crystal & case & theory & remark & result \\
\hline
Y on Hf's site in a stack of monoclinic HfO2(010) between Mo(110) electrodes & 2.6 Å from the electrode's outer plane at interface 1, at a site bonded to 1 Mo + 5 O, 9.4×10¹³ per cm² & DFT-HSE06 & one site in one model & ΔN_Bader of the electrode due to the defect (positive for electrons gained) -0.24; QTAIM atomic charge of Y 2.10 e \\
O_i in a TiN(001)/a-Al2O3/TiN(001) stack with 5.2 extra O atoms/nm² & 3.6 Å from the electrode's outer plane at interface 1, in the amorphous Al2O3, 8.6×10¹³ per cm² & LAK & one site in one model; includes another atom's leaving its site & ΔN_Bader of the electrode due to the defect (positive for electrons gained) -0.83; QTAIM atomic charge of O -1.71 e \\
Nb on Hf's site in a stack of amorphous HfO2 between TiN(001) electrodes with 5.2 more O per nm² & 2.6 Å from the electrode's outer plane at interface 1, at a site bonded to 1 N + 7 O, 8.6×10¹³ per cm² & DFT-r2SCAN & one site in one model & ΔN_Bader of the electrode due to the defect (positive for electrons gained) 0.34; length of the shortest bond formed by the Nb atom, with O 1.870 Å; QTAIM atomic charge of Nb 2.82 e \\
interstitial O in a stack of monoclinic HfO2(001) sandwiched between Ti3AlC(001) electrodes & 4.7 Å from the electrode's outer plane at interface 1, in the monoclinic HfO2, 7.5×10¹³ per cm² & DFT-HSE06 & one site in one model; the defect moves or rebonds away from this site; run without spin & ΔN_Bader of the electrode due to the defect (positive for electrons gained) -0.84; length of the shortest bond formed by the O atom, with Hf 2.090 Å; QTAIM atomic charge of O -1.40 e \\